Simulation summary

Formula & Space group & Theory & Remark & Result \\
\hline
Mn₄FeAl₅Si₅ & I4mm, no. 107 & r2SCAN meta-GGA & the magnetic order is undecided & maximum magnetic moment on an individual atom 1.20 μ_B; magnetization 0.06 T; abs((N_↑ − N_↓)/(N_↑ + N_↓)) at EF 34 %; energy of the lowest non-ferromagnetic order relative to the ferromagnetic state 0.0 meV per magnetic atom \\
Tl4PbBi3 & Pmm2 & r2SCAN meta-GGA & - & magnetization M 0.0 μ_B/atom \\
MoReSi₂ & P4mm, no. 99 & r²SCAN, with independent particles & - & film k at 193 nm 2.51; film refractive index at 193 nm 2.90; thickness for OD 3 at 193 nm 40 nm \\
BaPd5Sb4 & P4/n & r2SCAN meta-GGA & - & magnetization M 0.0 μ_B/atom \\